Simulation summary

Task: estimate the r2SCAN meta-GGA result for BaIr2P2 [I4/mmm] (on the lattice of BaIr2As2).
Answer: ρλ product along [001] 17.18 10⁻¹⁶ Ω m²

Q: What does MS-PBEl give for Ir5RhSi4 [C2/m] (+3.6% biaxial strain in the (001) plane)?
A: The D(E) averaged from about 0.2 eV below to about 0.2 eV above EF is 0.233 states/eV per atom.

Q: What does DFT-LDA give for aluminum monosulfide [Fmm2]?
A: The lowest zone-center optical phonon frequency (negative if imaginary) is 80.47 cm⁻¹.

Q: What does AM05 give for ordered Hf0.75Zr0.25GeSb [I4mm]?
A: The V/N is 20.5 A^3/atom.

Q: What does DFT (PBEsol) give for BeZn2Te3 [P3m1] (at 2 GPa)?
A: The V/N is 25.1 A^3/atom.

Q: What does PBEsol+SOC give for RbCeS2 [R-3m] (+1.2% uniaxial strain along [1-100])?
A: The net magnetic moment μ is 0.24 μB per atom.

Q: What does r2SCAN+SOC give for ZnLaPt2Al2 [P-3m1]?
A: The E_f is -0.97 eV per atom.

Task: estimate the HSE06 hybrid DFT result for Zr2TiAg [P42/mmc].
Answer: theoretical bandgap energy 0.00 eV

Task: estimate the r2SCAN+D3(BJ) result for zinc hexafluorostannate [P312] (remark: doubtful).
Answer: hole conductivity effective mass (directional harmonic mean) 2.970 m₀

Q: What does DFT (PBEsol) give for TiMo2Ir [F-43m]?
A: The lowest zone-center optical phonon frequency (negative if imaginary) is 128.1 cm⁻¹, the λep is 0.754 and the electron mean free path at 300 K is 2.470 nm.

Task: estimate the MACE-MPA-0 (machine-learned potential) result for Co5Al4Ge [P4/mmm] (+1% uniaxial strain along [001]).
Answer: lowest zone-center optical phonon frequency (negative if imaginary) 91.81 cm⁻¹

Q: What does DFT (PBEsol) give for MgHfZnGa [Pmmm] (+2.25% biaxial strain in the (010) plane)?
A: The V/N is 17.6 A^3/atom.

Q: What does r2SCAN+SOC give for La2PtSe [R-3m]?
A: The D(E) averaged from about 0.2 eV below to about 0.2 eV above EF is 0.517 states/eV per atom and the mean Fermi speed is 2.398 10⁵ m/s.

Q: What does DFT-LDA give for CdAl4N4Te [R3m]?
A: The E_f is -1.24 eV per atom.

Task: estimate the r2SCAN meta-GGA result for AuAlS2 [R-3m].
Answer: average electron effective mass 0.32 m₀

Q: What does DFT (PBEsol) give for lithium tetraiodoaluminate [I-4]?
A: The bulk modulus B is 6 GPa.

Q: What does HSE06 hybrid DFT give for ordered Sn0.25Si0.75O2 [Cmmm]?
A: The theoretical bandgap energy is 5.47 eV.

Task: estimate the SevenNet-0+D3(BJ) (machine-learned potential) result for IrSnSe [P21/c].
Answer: bulk modulus B 126 GPa

Task: estimate the HSE06 hybrid DFT result for Au4SnPbSb4 [C2/m].
Answer: E_f 0.01 eV per atom

Q: What does rev-vdW-DF2 give for ordered In0.5Ga1.5Ge2O7 [R-3m] (remark: doubtful: it includes the strain energy of another functional's geometry)?
A: The excess enthalpy over a mechanical mixture of Fd-3m In2Ge2O7 and Fd-3m Ga2Ge2O7 is -1.660 meV atom⁻¹.

As measured, BeS (F-43m) has a band gap of 5.5 eV.
Task: estimate the r2SCAN+rVV10 result for beryllium sulphide [P-3m1].
Answer: theoretical bandgap energy 4.01 eV

Q: What does DFT (PBEsol) give for PbAl2ZrO6 [P-3m1]?
A: The hole conductivity effective mass (directional harmonic mean) is 1.430 m₀, the modulus of rigidity (Hill average) is 59.47 GPa, the modulus of elasticity (Hill average) is 159.0 GPa, the stiffness matrix element C11 is 201.7 GPa and the stiffness matrix element C12 is 113.6 GPa.

Q: What does AM05 give for ordered YSb0.2P0.8 [Immm]?
A: The D(E) averaged from about 0.2 eV below to about 0.2 eV above EF is 0.135 states/eV per atom.

Q: What does LDA+U give for TiGe3O8 [C222] (remark: doubtful: it includes the strain energy of another functional's geometry)?
A: The excess enthalpy over a mechanical mixture of I41/amd TiO2 and I41/amd GeO2 is 14.34 meV atom⁻¹.